Simulation summary

At the DFT (r2SCAN) level, cubic Rb2LiAlF6 [Fm-3m, cubic] shows a softest optical mode frequency at q = 0 (negative if unstable) of 116.8 cm^-1, an average electronic part of the relative permittivity of 2.109, an orientationally averaged refractive index in the long-wavelength limit of 1.452 and a birefringence Δn (ne − no) of 0.000.